{"compound": "BaLa", "space_group": "Cmmm, orthorhombic", "method": "WC", "lowest zone-center optical phonon frequency (negative if imaginary) [cm⁻¹]": -26.78}
{"compound": "NiAgIn4", "space_group": "P4/mmm, tetragonal", "system": "pressurized to 3 GPa", "method": "GGA-PBEsol", "lowest zone-center optical phonon frequency (negative if imaginary) [cm⁻¹]": 80.25}
{"compound": "chalcopyrite CuGaTe2", "space_group": "I-42d", "system": "+3% uniaxial strain along [110]", "method": "HSE06", "lowest zone-center optical phonon frequency (negative if imaginary) [cm⁻¹]": 57.35}
{"compound": "Mg2CoO3", "space_group": "P-3m1, trigonal", "method": "r²SCAN", "ω_max(Γ) of the simulation cell [cm⁻¹]": 639.0, "maximum local spin moment [μB]": 2.635}
{"compound": "Ga2AlPAs2", "space_group": "P3m1, trigonal", "method": "GGA-PBEsol", "E_form [eV/atom]": -0.39}
{"compound": "Ag10PtAu", "space_group": "Fmmm, orthorhombic", "system": "(100)-plane biaxial strain: +3%", "method": "HSE06", "computed E_gap [eV]": 0.00}
{"compound": "Nb2Hf2GeSi", "space_group": "P4mm", "method": "LDA", "E_form [eV/atom]": -0.39}
{"compound": "Ru2Cu3", "space_group": "I4/mmm, tetragonal", "method": "r²SCAN", "lowest zone-center optical phonon frequency (negative if imaginary) [cm⁻¹]": 88.15}
{"compound": "MgSn8", "space_group": "I4/mmm, tetragonal", "system": "constrained to the MgIn8 lattice", "method": "HSE06", "computed E_gap [eV]": 0.00}
{"compound": "Li2BeGeSe4", "space_group": "I-4, tetragonal", "method": "GGA-PBEsol", "lowest zone-center optical phonon frequency (negative if imaginary) [cm⁻¹]": 70.41, "ε∞ (isotropic average)": 6.253, "n_avg (long-wavelength limit, mean over directions)": 2.501, "ne − no": 0.110}
{"compound": "ordered Sn0.5Ge0.5O", "space_group": "P4mm, tetragonal", "system": "(001)-plane biaxial strain: -3%", "method": "LDA", "lowest zone-center optical phonon frequency (negative if imaginary) [cm⁻¹]": 126.1}
{"compound": "AuRhO2", "space_group": "P6_3/mmc, hexagonal", "method": "r2SCAN+rVV10", "computed E_gap [eV]": 0.67}
{"compound": "WCo2Cu", "space_group": "I4/mmm, tetragonal", "system": "constrained to the WRh2Cu lattice", "method": "r²SCAN", "magnetization M [Bohr magnetons per atom]": 0.66}
{"compound": "KTlTe2", "space_group": "I4/mcm, tetragonal", "method": "HISS", "directionally averaged hole effective mass (harmonic mean) [mₑ]": 0.619}
{"compound": "NaCdP", "space_group": "F-43m, cubic", "method": "PET-MAD-S 1.6 (machine-learned potential)", "isotropic shear modulus μ (Hill approximation) [GPa]": 30.93, "Hill-averaged Young's modulus [GPa]": 76.51, "elastic constant C11 [GPa]": 94.94, "elastic constant C12 [GPa]": 25.20, "elastic constant C44 [GPa]": 28.56, "Hill-averaged Poisson ratio": 0.237}
{"compound": "calcium titanate-type magnesium aluminate", "system": "uniaxially strained by -0.5% along [001]", "method": "r2SCANh", "computed minimum direct band gap [eV]": 7.139}